Simulation summary

Q: What does r2SCAN+U+rVV10 give for Br2CoF2Tl2 (C2/m)?
A: The heat of formation is -1.5 eV per atom.

Task: estimate the r2SCAN+rVV10 result for the random-alloy phase of Cd0.75Ti0.25S (P63mc).
Answer: heat of formation -0.8 eV per atom

Task: estimate the r2SCAN+rVV10 result for Nb3ReSe8 (Cm).
Answer: heat of formation -0.9 eV per atom

Q: What does r2SCAN give for the random-alloy phase of Ta2.25Ru0.75N5 (Cmcm)?
A: The heat of formation is -0.7 eV per atom.

Q: What does r2SCAN give for CaFe2LaO6 (Pmn21)?
A: The heat of formation is -2.5 eV per atom.

Q: What does r2SCAN+rVV10 give for CrS4Sb (C2/m)?
A: The heat of formation is -0.6 eV per atom.

Task: estimate the r2SCAN result for Cu2O14Sr9Zn4 (C2/m).
Answer: heat of formation -2.4 eV per atom

Task: estimate the r2SCAN result for the random-alloy phase of CuGa0.375B0.625S2 (I-42d).
Answer: heat of formation -0.5 eV per atom

Q: What does r2SCAN+rVV10 give for Cs2Sc2Sb2S (I4/mmm)?
A: The heat of formation is -1.3 eV per atom.

Q: What does r2SCAN+U give for a random alloy of GdV0.25Fe0.75O3 (Pnma)?
A: The heat of formation is -2.9 eV per atom.

Task: estimate the r2SCAN+rVV10 result for Ge4S6Si (Cc).
Answer: heat of formation -0.3 eV per atom

Q: What does r2SCAN give for the random-alloy phase of Co1.5Cu0.5MnSn (Fm-3m)?
A: The heat of formation is -0.1 eV per atom.

Q: What does r2SCAN+rVV10 give for BaCu3Sr (P3m1)?
A: The heat of formation is 0.0 eV per atom.

Task: estimate the r2SCAN+U+rVV10 result for ordered MnBr0.5Cl1.5 (C2/m).
Answer: heat of formation -1.5 eV per atom

Q: What does r2SCAN give for a random alloy of RuSi0.75Ge0.25 (P213)?
A: The heat of formation is -0.6 eV per atom.

Q: What does r2SCAN+U give for Mn2O6SbV (P21/c)?
A: The heat of formation is -2.0 eV per atom.

Q: What does r2SCAN+rVV10 give for Ag2GeMgTe4 (I-42m)?
A: The heat of formation is -0.3 eV per atom.

Q: What does r2SCAN+rVV10 give for C18H4CuF10N2O4 (P-1)?
A: The heat of formation is -0.6 eV per atom.

Task: estimate the r2SCAN+rVV10 result for the random-alloy phase of In0.625Ga0.375Se (P63/mmc).
Answer: heat of formation -0.7 eV per atom

Task: estimate the r2SCAN result for the random-alloy phase of Ga0.75V0.25N (P63mc).
Answer: heat of formation -0.7 eV per atom

Task: estimate the r2SCAN+rVV10 result for NiTe4V (P2/m).
Answer: heat of formation -0.3 eV per atom

Q: What does r2SCAN+rVV10 give for a random alloy of In0.745Sb0.255P (F-43m) (remark: The cell didn't keep the structure that is given, since its atoms moved up to 1.5 Å from their sites, so its values are those of a distorted form)?
A: The heat of formation is -0.1 eV per atom.

Task: estimate the r2SCAN result for the random-alloy phase of TaSbO5 (C2/c).
Answer: heat of formation -2.3 eV per atom

Q: What does r2SCAN give for a random alloy of Au0.492Al0.508 (Fm-3m) (remark: The cell didn't keep the structure that is given, since its atoms moved up to 2.1 Å from their sites and it was strained by 7%, so its values are those of a distorted form)?
A: The heat of formation is -0.2 eV per atom.